First-principles data

cubic yttrium sesquioxide, bismuth replacing yttrium, q = -1, S = 1/2, 6-fold coordinated Y site with a mean O–Y distance of 2.28 Å, approximate C3 symmetry by DD-PBE0 on HSE06 geometries (remark: this charge is never the stable one) → N↑ − N↓ summed over all Bi atoms 0.46 electrons, N↑ − N↓ summed over all O atoms 0.44 electrons, N↑ − N↓ summed over all Y atoms 0.10 electrons